crystal  case  functional  remark  mean O 1s ΔBE (initial state, same atoms, defective minus defect-free) [eV]
glassy InGaZnO4  13 O atoms (those within 4 Å of the defect) at an O vacancy holding one H (charge +1; as H on metal; the missing O was bonded to 2 In and 2 Zn; nearest metals Zn at 1.9 Å, In at 2.0 Å, In at 2.4 Å, Zn at 2.5 Å and Zn at 3.8 Å)  DFT-r2SCAN  not checked against measurements; a learned potential made the glass; without the cell's charged background, about 0.2 eV higher per unit of positive charge  0.14